With r2SCAN meta-GGA, we obtain for the (100) surface of Pb5S4Se in C2/m (6.2 Å film) a mean distance to the nearest neighbour of 2.727 Å, a distance between the film's outermost nuclei of 4.810 Å and a shortest distance between two atoms of 2.691 Å.

Calculations on a 2D form of BiSbSeTe₂ in R3m, No. 160 (2 layers) with PBE+D3(BJ) yield a mean distance to the nearest neighbour of 3.013 Å, a height between the outermost atoms of 17.05 Å and a mean spacing of the layers of 9.900 Å.

With GGA-PBEsol, we obtain for the (10-10) surface of wurtzite HgTe in P63mc (8.0 Å film) a mean distance to the nearest neighbour of 2.752 Å, a distance between the film's outermost nuclei of 5.784 Å and a shortest distance between two atoms of 2.712 Å.

Calculations on a 2D form of GeP₃Si₂ with r2SCAN meta-GGA yield a mean distance to the nearest neighbour of 2.273 Å, a height between the outermost atoms of 4.724 Å, a lattice constant a of 3.551 Å, a lattice constant b of 20.75 Å, a mean distance from Ge to its 4 nearest neighbours of 2.351 Å and a mean distance from Si to its 4 nearest neighbours of 2.296 Å.

With PBE+D3(BJ), we obtain for a 2D form of O₄Sn₃Zn in I4mm, No. 107 (2 layers) a mean distance to the nearest neighbour of 2.101 Å, a height between the outermost atoms of 6.973 Å and a mean spacing of the layers of 4.626 Å.

Calculations on the (100) facet of O₃SSc₄Se₂ in C2, No. 5 (13.2 Å film) with GGA-PBE (remark: doubtful: the cells may differ in a second way, such as a distortion that only some of them made, so their differences needn't come from the stated change) yield a mean distance to the nearest neighbour of 2.172 Å, a distance between the film's outermost nuclei of 12.95 Å and a shortest distance between two atoms of 1.935 Å.

With GGA-PBE, we obtain for the (112̄0) facet of AlCNbTi in P6̄m2, No. 187 (7.7 Å film) a mean distance to the nearest neighbour of 2.257 Å, a distance between the film's outermost nuclei of 6.120 Å and a shortest distance between two atoms of 2.034 Å.

With GGA-PBEsol, we obtain for a thin film exposing the (101) face of Ni₂S₂Tl (about 7 Å thick, with Te for the outermost S) a mean distance to the nearest neighbour of 2.369 Å, a height between the outermost atoms of 6.532 Å and a distance from a replaced site to the nearest atom of the rest of the film of 2.453 Å.